We ran r2SCAN on Ca2Pd3Ge2 (space group Pmma) and found that its ħω_p is 3.13 eV, its RMS Fermi velocity is 4.27 ×10⁵ m/s, its ρ0 × λ is 23.1 ×10⁻¹⁶ Ω m², its lowest free-carrier plasma energy is 1.58 eV, its ħω_p (max) is 4.35 eV and its ρ × λ (best axis) is 13.5 ×10⁻¹⁶ Ω m².

We ran r2SCAN+rVV10 on lanthanum antimonide (LaSb3) (space group C2/m) and found that its ħω_p is 4.06 eV, its RMS Fermi velocity is 7.49 ×10⁵ m/s, its ρ0 × λ is 23.4 ×10⁻¹⁶ Ω m², its lowest free-carrier plasma energy is 1.74 eV, its ħω_p (max) is 4.96 eV and its ρ × λ (best axis) is 16.1 ×10⁻¹⁶ Ω m².

We ran r2SCAN on intermetallic Ni2Pt3 (space group P-1) and found that its ħω_p is 4.14 eV, its RMS Fermi velocity is 3.29 ×10⁵ m/s, its ρ0 × λ is 11.5 ×10⁻¹⁶ Ω m², its lowest free-carrier plasma energy is 3.72 eV, its ħω_p (max) is 4.51 eV and its ρ × λ (best axis) is 10.4 ×10⁻¹⁶ Ω m².

We ran r2SCAN on Cr2ZrSe4 (space group C2/m) and found that its ħω_p is 2.47 eV, its RMS Fermi velocity is 3.85 ×10⁵ m/s, its ρ0 × λ is 33.2 ×10⁻¹⁶ Ω m², its lowest free-carrier plasma energy is 1.18 eV, its ħω_p (max) is 3.25 eV and its ρ × λ (best axis) is 20.1 ×10⁻¹⁶ Ω m².

We ran r2SCAN on Zr3WMn8 (space group P1) and found that its ħω_p is 1.40 eV, its RMS Fermi velocity is 1.15 ×10⁵ m/s, its ρ0 × λ is 31.1 ×10⁻¹⁶ Ω m², its lowest free-carrier plasma energy is 1.27 eV, its ħω_p (max) is 1.59 eV and its ρ × λ (best axis) is 25.2 ×10⁻¹⁶ Ω m².

When intermetallic TiFePd4 (space group Cmmm) is calculated with r2SCAN, the ħω_p is 4.81 eV, the RMS Fermi velocity is 4.83 ×10⁵ m/s, the ρ0 × λ is 11.2 ×10⁻¹⁶ Ω m², the lowest free-carrier plasma energy is 3.56 eV, the ħω_p (max) is 5.41 eV and the ρ × λ (best axis) is 8.76 ×10⁻¹⁶ Ω m².

When Zn6InGa12 (space group R-3m) is calculated with r2SCAN, the ħω_p is 6.38 eV, the RMS Fermi velocity is 8.68 ×10⁵ m/s, the ρ0 × λ is 11.2 ×10⁻¹⁶ Ω m², the lowest free-carrier plasma energy is 5.84 eV, the ħω_p (max) is 6.64 eV and the ρ × λ (best axis) is 10.5 ×10⁻¹⁶ Ω m².

When intermetallic NiIr3Ga4 (space group I4/mmm) is calculated with r2SCAN, the ħω_p is 5.79 eV, the RMS Fermi velocity is 8.03 ×10⁵ m/s, the ρ0 × λ is 12.9 ×10⁻¹⁶ Ω m², the lowest free-carrier plasma energy is 4.83 eV, the ħω_p (max) is 7.34 eV and the ρ × λ (best axis) is 8.04 ×10⁻¹⁶ Ω m².